Compound & Space group & Method & Average hole effective mass [m0] \\
\hline
InAsS₄ & I-4, tetragonal & r²SCAN+rVV10, without spin-orbit coupling, averaged at 300 K, over all directions & 1.20 \\